[r2SCAN+rVV10] SiOCN (amorphous, 11 at% H, model formula Si40O40N18C10H14), reaction Si-O + H2O → Si-OH + H-O of one molecule with one Si-O bond, at a single typical bond 1.63 Å long, where the attacked Si has 2 Si–O, 1 Si–N and 1 Si–C bonds and the leaving O has 2 O–Si bonds 126° apart (remark: this method missed its lab check on reaction energies; the glass is a bond-switching model; the attacked bond doesn't fully break): reaction energy (from the free gas and the empty glass, negative if favourable) = 0.87 eV